HSE06 gives CuBSSe (Cc, no. 9) ((100) in-plane biaxial strain of +0.8%) a theoretical minimum direct band gap of 2.394 eV, an optical transition energy (median) of 6.743 eV, a strain-induced change in total energy of 1.382 meV atom⁻¹ and an avg. in-plane stress (+ = tension) of 1.779 GPa.